Simulation summary

With r2SCAN meta-GGA, we obtain for BePb3Sn2Te6 (C2/m) an average Be-site bond length (6 nearest neighbors) of 2.905 Å.

Calculations on monoclinic BePbS2 (C2/m) with DFT (PBEsol) yield an average Be-site bond length (6 nearest neighbors) of 2.516 Å.